{"formula": "BiAg2AsSe4", "sg": "Imma", "case": "at 2 GPa", "xc": "r²SCAN", "longest Ag–neighbour distance in the first coordination sphere [Å]": 2.897, "ΔV/V0 [%]": -2.791}